Calculated properties

1. BaAl2O4 in P6322, Cd substituting for Al, 1 in 12: GAM total spin moment per cell 1 μ_B, largest local magnetic moment (spin contribution) 0.158 μ_B
2. Mo2VReTe8 in Imm2, neutral Re-on-Mo antisite, 24-atom cell: LDA (remark: doubtful) total spin moment per cell 0.001 μ_B, largest local magnetic moment (spin contribution) 0.000 μ_B
3. rhombohedral Ba3W2O9 in R-3c, Zn(W) center, on 1 of 4 sublattice sites: PBE0 total spin moment per cell 4 μ_B, largest local magnetic moment (spin contribution) 0.788 μ_B
4. monoclinic CaSnAs2O8 in C2/m, neutral V(Ca) center, 48-atom host supercell: r2SCAN total spin moment per cell 2 μ_B, largest local magnetic moment (spin contribution) 0.513 μ_B